Calculations on TiMn12 (P-4m2) with r²SCAN yield a volume of 14.9 Å³ per atom.